H_i near the a-HfO2/a-In3GaZn2O8 interface, host a-In3GaZn2O8, depth from interface 2: 3.6 Å, bonded neighbors: 1 O at q = +1, 1 In at q = -1; TASK (remark: one site in one model; one charge is only metastable; the glass itself may hold the carrier; the same calculation in HSE06 missed its lab check); transition level above valence band of amorphous In3GaZn2O8 (+1/-1): 2.50 eV
zinc-blende aluminum phosphide (F-43m, No. 216), F substitutional on P (F_P); HSE06 hybrid DFT; transition level above valence band (+2/0): 1.18 eV; transition level below conduction band (+2/0): 1.10 eV
gaseous P(OMe), name: methoxophosphorus; binary-encounter-Bethe (BEB) theory on Hartree-Fock orbitals with an ωB97M-V threshold (remark: not checked against measurements); electron-impact ionization rate coefficient (Maxwellian electrons, kT = 2 eV): 3.5e-16 m³/s; electron-impact ionization rate coefficient (Maxwellian electrons, kT = 3 eV): 2.2e-15 m³/s; electron-impact ionization rate coefficient (Maxwellian electrons, kT = 5 eV): 1.2e-14 m³/s; electron-impact ionization rate coefficient (Maxwellian electrons, kT = 10 eV): 5.5e-14 m³/s
interstitial N2 molecule in amorphous In-Ga-Zn oxide (In:Ga:Zn = 5:1:6), at a site beside a void where it rests at charge 0 as an N2 molecule, with N bonded to Zn at 2.42 Å, and N bonded to Zn at 2.36 Å, Fermi level at the conduction band minimum, against N2 gas; r2SCAN meta-GGA (remark: a learned potential made the glass; not checked against measurements; without dispersion; one site in one model; includes a lasting rearrangement of the glass); formation energy (charge 0): 1.44 eV
amorphous Al2O3 with 7.2 OH per 100 Å² of surface, reaction Ru(tmm)(CO)3 → Ru(tmm)(CO)2* + CO (Ru(tmm)(CO)3 = tricarbonyl(trimethylenemethane)ruthenium) at a full inhibitor layer of (dimethylamino)trimethylsilane (bound by SiMe3(NMe2) + H* → SiC3H9* + C2H7N; 2.7 per nm²), 10 Pa gas pressure, 1.11 nm² cell; transition-state theory on ωB97M-V//r²SCAN+rVV10 (remark: not checked against measurements; a higher saddle may lie on the way; from a constrained structure, not a true saddle; one patch of a glass that a learned potential made; the slab has a lower form; with estimated vibrations); log10 of the net rate per site in s⁻¹, ignoring competing reactions (150 °C): -26.3; log10 of the net rate per site in s⁻¹, ignoring competing reactions (250 °C): -21.3; log10 of the net rate per site in s⁻¹, ignoring competing reactions (350 °C): -17.9
In-substituted wurtzite Al0.83Sc0.17N (16.7% cation-site substitution), zero stress, one Al32Sc8In8N48 SQS supercell, best unconstrained minimum-energy path found for switching 48 f.u.; DFT-LDA (remark: not checked against measurements); switching barrier: 83.6 meV per formula unit
amorphous-phase MgSiO3, reaction Mg-O + H2O → Mg-OH + H-O of one molecule with one Mg-O bond, at one 3.04 Å bond picked as typical, with the attacked Mg bonded to 5 O, and the leaving O to 2 Si at angles of 77° and 149° to the bond; r²SCAN on r²SCAN+rVV10 geometries (remark: barely checked against measurements; a learned potential made the glass; other bonds change too; probably about 0.2 eV too low, to judge by coupled cluster on molecules; the search is unsure in glasses with a metal; the attacked bond doesn't fully break; counted from a lower form of the glass); transition-state energy (relative to the free gas and the empty glass): 1.13 eV
bimolecular gas-phase insertion step SiCl2 + NbBr5 → Nb(SiBrCl2)Br4; ωB97X-D3(BJ); Hirshfeld charge on the Nb in the product: 0.50 e; Hirshfeld charge on the Si in the product: 0.17 e
amorphous InGaZnO4 generated with a cooling rate of 270 K/ps, Zn atom (bonded to 4 O; 2.86 Å from the defect) at an O vacancy (charge +2; the missing O was bonded to 1 In, 1 Ga and 2 Zn; nearest metals Ga at 2.2 Å, In at 2.4 Å, Zn at 2.7 Å, Zn at 2.9 Å and Ga at 3.3 Å); r2SCAN meta-GGA (remark: not checked against measurements; a learned potential made the glass; without the cell's charged background, about 0.2 eV higher per unit of positive charge; with the core hole its sign may differ); initial-state Zn 1s binding-energy shift (relative to its element's mean in the defect-free film): 0.32 eV; initial-state Zn 1s binding-energy shift (relative to the same atom without the defect): 0.22 eV
Pca2_1 HfO2 (100) slab in vacuum (7 cation layers), bulk P ∥ c, clean slab; r²SCAN+rVV10 (remark: not checked against measurements); mean bond length of O bound to 2 cations (at the surface): 2.01 Å; mean Bader charge of O bound to 2 cations (at the surface): -1.27 e; mean bond length of O bound to 3 cations (at the surface): 2.07 Å; mean Bader charge of O bound to 3 cations (at the surface): -1.30 e; mean bond length of O bound to 4 cations (at the surface): 2.22 Å; mean Bader charge of O bound to 4 cations (at the surface): -1.34 e
single Cu adatom on α-cristobalite SiO2(101) with 4.9 Si-CH3 per nm², before reaction with the surface; r²SCAN+rVV10 (remark: this method missed its lab check); binding energy against the free atom (positive if bound): 0.48 eV
SiO2 on the polar faces of 4H-SiC (model 4), C atom (bonded to 3 Si at 1.79 to 1.80 Å; 2.0 Å from the defect's centre; 5.9 Å into the 4H-SiC from the interface at the C face (000-1) of 4H-SiC) at a Si vacancy (charge -2; spin moment 2 μB; 3.9 Å into the 4H-SiC from the interface at the C face (000-1) of 4H-SiC) in a stack; PBEsol ΔSCF on HSE06 geometries (remark: atoms' shifts narrowly missed their lab check; one small model of the interface); initial-state part of the C 1s shift (relative to the mean line inside the 4H-SiC without the defect): -1.78 eV; final-state (screening) part of the C 1s shift (relative to the mean line inside the 4H-SiC without the defect): -0.53 eV
oxygen vacancy (V_O) close to the interface between amorphous SiO2 and amorphous InGaZnO4, d = 1.2 Å from interface 2 into a-InGaZnO4, local coordination 3 × In; HSE06 hybrid DFT (remark: one site in one model; one charge is only metastable; the glass itself may hold the carrier; an unsure charge correction; this method missed its lab check); transition level above valence band of amorphous InGaZnO4 (0/-1): 3.51 eV; transition level below conduction band of amorphous InGaZnO4 (0/-1): -0.89 eV; transition level above valence band of amorphous SiO2 (0/-1): 4.67 eV; transition level below conduction band of amorphous SiO2 (0/-1): 2.80 eV
CH2C(O)CHNCH2O* → CH2NCHC(CH2)O* + O* on Cu(111); harmonic transition-state theory on rev-vdW-DF2 (remark: this method missed its lab check on barriers); log10 of the forward rate constant in s⁻¹ (200 °C): 4.3; log10 of the forward rate constant in s⁻¹ (300 °C): 5.7; log10 of the forward rate constant in s⁻¹ (400 °C): 6.7; log10 of the backward rate constant in s⁻¹ (300 °C, per site at unit coverages): 10.6
ZnEt2 adsorbed on hydroxylated wurtzite ZnO(0001), with 5.6 bridging OH per nm², coverage 0.92 per nm², reacted: split into ZnC2H5 (on O) and C2H5 (on Zn), 1 Zn-C bond opened; r²SCAN+rVV10 (remark: not checked against measurements; the slab has an unscreened polarization field; other products may be lower); reactive adsorption energy from the gas (negative if exothermic): -1.90 eV
aqueous conversion of [Mg(C4H4O6)(H2O)5] (octahedral, singlet, ligand bound by 1 carboxyl O, protonated at alcohol O ×2) to [Mg(C4H4O6)(H2O)3] (octahedral, singlet, ligand bound by 1 alcohol OH and 2 carboxyl O, protonated at alcohol O and coordinated alcohol O), balanced by liquid water; ligand, in any protonation state: L-tartrate; r²SCAN-D4/SMD//B3LYP-D4 with no outer waters (remark: not checked against measurements); standard Gibbs energy change at 25 °C: 1.0 kJ/mol